Simulation summary

According to GGA-PBEsol, TaWMo2Co12 in #187 (+2% biaxial strain in the (0001) plane) has an average DOS within approximately ±0.4 eV of the Fermi level of 0.919 states/eV per atom, a spin polarisation in the vicinity of the Fermi level of -6.18 %, a largest single-site spin moment (m_max) of 0.284 Bohr magnetons, an energy relative to the unstrained structure of 15.18 meV/atom and an average in-plane normal stress (+ tensile, − compressive) of 10.63 GPa.